Calculated properties

When γ-AlO(OH) (space group Cmc2_1) is calculated with r2SCAN+D4, the potential well depth ΔE of the polar state is 35.4 meV per atom and the ferroelectric switching barrier is 35.4 meV per atom. We ran r2SCAN+rVV10, an upper bound on monoclinic NaLi2NbSe4 (space group C2/m) and found that its potential well depth ΔE of the polar state is 0.0 meV per atom and its ferroelectric switching barrier is 0.0 meV per atom. When orthorhombic Pb2DyTaO6 (space group Pnma) is calculated with r2SCAN, an upper bound, the potential well depth ΔE of the polar state is 0.0 meV per atom and the ferroelectric switching barrier is 0.0 meV per atom. When KOH (space group Cmc21) is calculated with r2SCAN+rVV10, the potential well depth ΔE of the polar state is 22.1 meV per atom and the ferroelectric switching barrier is 22.1 meV per atom. When orthorhombic SbF3 (space group Aea2) is calculated with r2SCAN, an upper bound, the potential well depth ΔE of the polar state is 31.5 meV per atom and the ferroelectric switching barrier is 33.2 meV per atom. When Na3MoO3F3 (space group R3) is calculated with r2SCAN, an upper bound, the potential well depth ΔE of the polar state is 357.4 meV per atom and the ferroelectric switching barrier is 357.4 meV per atom. We ran r2SCAN+rVV10, an upper bound on tetragonal SnF2 and found that its potential well depth ΔE of the polar state is 0.0 meV per atom and its ferroelectric switching barrier is 0.0 meV per atom. When monoclinic WOSCl (space group C2) is calculated with r2SCAN, the potential well depth ΔE of the polar state is 3.2 meV per atom and the ferroelectric switching barrier is 3.2 meV per atom. When KTbGeS4 (space group P21) is calculated with r2SCAN, the potential well depth ΔE of the polar state is 11.8 meV per atom. When tetragonal WSBr4 (space group I4) is calculated with r2SCAN+D4, the potential well depth ΔE of the polar state is 127.1 meV per atom and the ferroelectric switching barrier is 127.1 meV per atom. We ran r2SCAN, an upper bound on rhombohedral Li2TaVO6 (space group R3) and found that its potential well depth ΔE of the polar state is 44.6 meV per atom and its ferroelectric switching barrier is 44.6 meV per atom. When orthorhombic TaO2(OH) (space group Ima2) is calculated with r2SCAN+D4, the potential well depth ΔE of the polar state is 13.9 meV per atom and the ferroelectric switching barrier is 13.9 meV per atom. When Sb2As2Se5I2 (space group C2) is calculated with r2SCAN+rVV10, an upper bound, the potential well depth ΔE of the polar state is 36.4 meV per atom and the ferroelectric switching barrier is 36.4 meV per atom. We ran r2SCAN+rVV10 on rhombohedral (AsI3)(PI3) (space group R3) and found that its potential well depth ΔE of the polar state is 95.5 meV per atom and its ferroelectric switching barrier is 95.5 meV per atom. When orthorhombic MoO3·H2O (space group Cmc2_1) is calculated with r2SCAN+D4, the potential well depth ΔE of the polar state is 16.0 meV per atom and the ferroelectric switching barrier is 16.0 meV per atom. When orthorhombic WO3 (space group Amm2) is calculated with r2SCAN, the potential well depth ΔE of the polar state is 28.3 meV per atom and the ferroelectric switching barrier is 28.3 meV per atom. We ran r2SCAN, an upper bound on rhombohedral Sr2BiNbO6 (space group R3) and found that its potential well depth ΔE of the polar state is 18.8 meV per atom and its ferroelectric switching barrier is 39.5 meV per atom.